Simulation summary

compound & space group & theory & result \\
\hline
Ga$_{2}$TaSbO$_{8}$ & P2/c & r2SCAN meta-GGA & heat of formation -2.2 eV/atom \\
Li$_{4}$BiTa$_{2}$SbO$_{12}$ & Pc & G0W0@r²SCAN & one-shot GW band gap 3.08 eV \\